Q: What does binary-encounter-Bethe (BEB) theory on G0W0 levels//ωB97X-D3(BJ) give for gaseous BO2 (name: boron dioxide) (remark: not checked against measurements)?
A: The total electron-impact ionization cross section at 15 eV is 0.0998 Å², the total electron-impact ionization cross section at 20 eV is 0.896 Å², the total electron-impact ionization cross section at 30 eV is 2.30 Å², the total electron-impact ionization cross section at 50 eV is 3.73 Å², the total electron-impact ionization cross section at 70 eV is 4.25 Å² and the total electron-impact ionization cross section at 100 eV is 4.40 Å².

Task: estimate the binary-encounter-Bethe (BEB) theory on G0W0 levels//ωB97X-D3(BJ) result for gaseous NbF4(OiPr) (name: tetrafluoro(isopropoxo)niobium) (remark: not checked against measurements).
Answer: total electron-impact ionization cross section at 15 eV 0.529 Å², total electron-impact ionization cross section at 20 eV 3.77 Å², total electron-impact ionization cross section at 30 eV 9.50 Å², total electron-impact ionization cross section at 50 eV 15.2 Å², total electron-impact ionization cross section at 70 eV 17.3 Å² and total electron-impact ionization cross section at 100 eV 18.0 Å²

Q: What does binary-encounter-Bethe (BEB) theory on G0W0 levels//ωB97X-D3(BJ) give for gaseous AlMeF2 (name: difluoro(methyl)aluminium) (remark: not checked against measurements)?
A: The total electron-impact ionization cross section at 15 eV is 0.257 Å², the total electron-impact ionization cross section at 20 eV is 1.77 Å², the total electron-impact ionization cross section at 30 eV is 4.28 Å², the total electron-impact ionization cross section at 50 eV is 6.65 Å², the total electron-impact ionization cross section at 70 eV is 7.44 Å² and the total electron-impact ionization cross section at 100 eV is 7.59 Å².